LuScB2O6 (R-3) | DFT (PBEsol) | volume: 10.5 Å³/atom
HfVSn2S8 (P3m1), +1% biaxial strain in the (0001) plane | rev-vdW-DF2 | magnetic moment: 0.08 μB/atom
monoclinic ordered SnS0.5Se1.5 (Cm) | DFT-LDA (remark: doubtful: it includes the strain energy of another functional's geometry) | formation enthalpy: -0.22 eV/atom
B3P2As (Pmm2), at 4 GPa | GFN1-xTB (tight binding) | volume: 12.0 Å³/atom
orthorhombic BaInCuTe2Se (Cmc2_1) | r2SCAN meta-GGA | mass density: 6.165 g/cm3 | mean nearest-neighbour (NN) spacing: 2.728 Å | lattice parameter along the a axis: 4.326 Å | cell parameter along the b axis: 14.12 Å | c: 11.46 Å | average distance from the In site to its 6 nearest neighbors: 2.955 Å
tetragonal Co2RuNi2Al5 (P4mm), -3% uniaxial strain along [001] | N12 | volume: 11.6 Å³/atom
orthorhombic Mg3Y2Co2 (Cmmm) | BEEF-vdW | N(E) within ~0.2 eV of E_F: 0.760 states/eV per atom
Mg5S4Te (I-4) | r2SCAN meta-GGA | threshold energy for strong absorption (10 per micrometer): 4.417 eV | reflectance at 589 nm: 13.73 % | real refractive index (589 nm): 2.178 | imaginary refractive index (589 nm): 0.000 | real refractive index (193 nm): 2.430 | imaginary refractive index (193 nm): 1.705
tetragonal HfZr4Zn (P4/mmm), -0.75% biaxial strain in the (100) plane | DFT (PBEsol) | volume: 20.6 Å³/atom
SrAgGe3 (I4mm) | BEEF-vdW | formation enthalpy: -0.24 eV/atom
monoclinic Zn3Pb5Se4Te4 (Cm), on the lattice of Zn3Hg5Se4Te4 | r2SCAN meta-GGA | optical transition energy (median): 2.978 eV
tetragonal SrPd2Si2 (P4/nmm), +1.12% shear strain between [001] and [110] | PET-OMat-S (machine-learned potential) | E(ε) − E(0): 0.326 meV/atom | shearing stress: 0.500 GPa
monoclinic In6NSb2PAs2 (Cm), -1.2% biaxial strain in the (001) plane | HSE06 hybrid DFT | volume: 27.0 Å³/atom
monoclinic AgNCO (Cm) | DD-r2SCANH | calculated VBM–CBM gap: 4.97 eV
tetragonal MnGe2SeTe2 (I4/mmm) | r2SCAN meta-GGA (remark: not the ground state) | volume: 24.7 Å³/atom
C2N2Te (Cmce), at 4.5 GPa | HSE06+BSE | exciton binding energy (lowest direct state): 0.867 eV | refractive index n at 589 nm with electron-hole interaction: 2.206
CdO (Fm-3m), -3% uniaxial strain along [001] | r2SCAN meta-GGA | mass density: 8.250 g/cm3 | mean nearest-neighbour (NN) spacing: 2.282 Å | d_min(Cd–first shell): 2.282 Å | longest Cd bond length in the first coordination shell: 2.380 Å | average transverse strain: 1.128 %; vs measured: unstrained CdO (rock-salt, Fm-3m): density = 8.15 g/cm³
monoclinic SbS2 (C2/m), +3% biaxial strain in the (001) plane | r2SCAN+D3(BJ) | hole conductivity effective mass (directional harmonic mean): 0.377 m₀ | E(ε) − E(0): 12.63 meV/atom | ⟨σ_∥⟩ (tension positive): 2.856 GPa
monoclinic Hf5Se3S (Cm) | optPBE-vdW | formation enthalpy: -1.00 eV/atom
tetragonal WFePt6 (P4/mmm) | DFT-LDA (remark: doubtful: it includes the strain energy of another functional's geometry) | formation enthalpy: -0.20 eV/atom
tetragonal Sc2MnFeIr2Al2 (P-4m2) | PBEsol+SOC | magnetic moment: 0.37 μB/atom
hexagonal potassium ytterbium selenide (P6_3/mmc) | DFT (PBEsol) (remark: without LO-TO splitting) | ω_max(Γ): 198 1/cm
cubic Sc2Ni2Se7 (Fd-3m) | r2SCAN meta-GGA | formation enthalpy: -0.92 eV/atom
hexagonal Sr3PtIn3Sn2 (P-62m) | HSE06 hybrid DFT | N(E) within ~0.2 eV of E_F: 0.317 states/eV per atom
TaSi3C4 (Amm2), at 12 GPa | r2SCAN meta-GGA | longest Si bond length in the first coordination shell: 1.922 Å | relative volume variation: -5.023 %
Nb2Ta5 (I4/mmm) | MACE-MPA-0 (machine-learned potential) | modulus of rigidity (Hill average): 20.58 GPa | E_VRH: 59.56 GPa | elastic stiffness coefficient c11: 233.6 GPa | elastic stiffness coefficient c12: 163.0 GPa | elastic stiffness coefficient c13: 165.3 GPa | elastic stiffness coefficient c33: 241.0 GPa
monoclinic MgHg2STe2 (Cm), at 2 GPa | RS-DDH | calculated VBM–CBM gap: 0.88 eV
CuWS4 (P2/c), at 4 GPa | PBEsol+DMFT | calculated VBM–CBM gap: 0.00 eV
orthorhombic chromium heminitride (Pbcn) | OFR2 | N(E) within ~0.4 eV of E_F: 1.136 states/eV per atom
tetragonal Ac2HfN2Se2 (I4/mmm), on the lattice of Ac2HfN2S2 | r2SCAN meta-GGA | threshold energy for strong absorption (10 per micrometer): 2.930 eV | reflectance at 589 nm: 25.45 % | real refractive index (589 nm): 3.017 | imaginary refractive index (589 nm): 0.226 | real refractive index (193 nm): 2.662 | imaginary refractive index (193 nm): 1.936
tetragonal Ni3Ga (I4/mmm) | DFT (PBEsol) | elastic stiffness coefficient c33: 240.2 GPa | elastic stiffness coefficient c44: 128.2 GPa | Poisson's ratio (Voigt–Reuss–Hill average): 0.342 | longitudinal wave speed c_L in a polycrystal: 5.741 km s⁻¹ | polycrystalline transverse sound velocity: 2.813 km s⁻¹ | elastic Debye temperature θ_D: 423.2 K
CaSbO3 (R-3) | PBEsol+D3(BJ) | calculated E_g^dir: 2.102 eV